{"formula": "tetragonal LaIrPdGa₂", "sg": "P4/nmm, No. 129", "case": "(100) facet, film thickness 4.3 Å", "xc": "MS0", "remark": "doubtful: it includes the strain energy of another functional's geometry", "surface energy γ [J/m^2]": 1.12}
{"formula": "trigonal Pb₂Sn₄S₃Se₃", "sg": "P3̄m1, No. 164", "case": "(101̄0) facet, film thickness 10.8 Å", "xc": "DFT-HSE06", "remark": "doubtful: it includes the strain energy of another functional's geometry", "surface energy γ [J/m^2]": 0.22}
{"formula": "orthorhombic InMnF₃", "sg": "Ama2, No. 40", "case": "(100) facet, film thickness 6.1 Å", "xc": "DFT-HSE06", "remark": "not the ground state", "surface energy γ [J/m^2]": 0.18}
{"formula": "hexagonal Sc₆Zr₂Ag", "sg": "P6̄2m, No. 189", "case": "(101̄0) facet, film thickness 21.8 Å", "xc": "WC", "remark": "doubtful: it includes the strain energy of another functional's geometry", "surface energy γ [J/m^2]": 1.70}
{"formula": "Mg3Pb4Se7", "sg": "C2/m", "case": "(100) surface, 8.3 Å film", "xc": "DFT-PBEsol", "surface energy γ [J/m^2]": 0.41}
{"formula": "tetragonal Pt₈Al", "sg": "I4/mmm, No. 139", "case": "(100) facet, film thickness 8.3 Å", "xc": "DFT-PBEsol", "surface energy γ [J/m^2]": 2.45}
{"formula": "cubic Ti₃Cu₂O", "sg": "P4₁32, No. 213", "case": "(001) facet, film thickness 10.0 Å", "xc": "DFT-HSE06", "remark": "doubtful: it includes the strain energy of another functional's geometry", "surface energy γ [J/m^2]": 2.04}
{"formula": "cubic SrTiF₆", "sg": "Fm3̄m, No. 225", "case": "(110) facet, film thickness 9.1 Å", "xc": "optB88-vdW", "remark": "doubtful: it includes the strain energy of another functional's geometry", "surface energy γ [J/m^2]": 0.59}
{"formula": "tetragonal Mg₂LaSnGe", "sg": "I4mm, No. 107", "case": "(100) facet, film thickness 11.0 Å", "xc": "PET-MAD-S 1.6 (machine-learned potential)", "surface energy γ [J/m^2]": 1.15}
{"formula": "tetragonal AgCu₄Al₂", "sg": "I4/mmm, No. 139", "case": "(100) facet, film thickness 6.0 Å", "xc": "r2SCAN+D3(BJ)-ATM", "remark": "doubtful: it includes the strain energy of another functional's geometry", "surface energy γ [J/m^2]": 1.86}
{"formula": "brannerite UTi₂O₆", "case": "(110) facet, film thickness 13.7 Å", "xc": "optPBE-vdW", "remark": "doubtful: it includes the strain energy of another functional's geometry", "surface energy γ [J/m^2]": 0.89}
{"formula": "In5GaAs2Sb4", "sg": "C2", "case": "(100) surface, 20.1 Å film", "xc": "BEEF-vdW", "remark": "doubtful: it includes the strain energy of another functional's geometry", "surface energy γ [J/m^2]": 0.39}
{"formula": "orthorhombic Y₂NiP", "sg": "Amm2, No. 38", "case": "(110) facet, film thickness 8.3 Å", "xc": "DFT-r2SCAN", "surface energy γ [J/m^2]": 1.17}
{"formula": "V5WRu4", "sg": "P4/mmm", "case": "(110) surface, 4.2 Å film", "xc": "DFT-PBEsol", "surface energy γ [J/m^2]": 2.76}
{"formula": "tetragonal Au₇CuAl₂", "sg": "I4/mmm, No. 139", "case": "(100) facet, film thickness 8.3 Å", "xc": "WC", "remark": "doubtful: it includes the strain energy of another functional's geometry", "surface energy γ [J/m^2]": 1.25}
{"formula": "BaCaCdAsBi", "sg": "Cmc21", "case": "(110) surface, 8.9 Å film", "xc": "SCAN+rVV10", "remark": "doubtful: it includes the strain energy of another functional's geometry", "surface energy γ [J/m^2]": 0.82}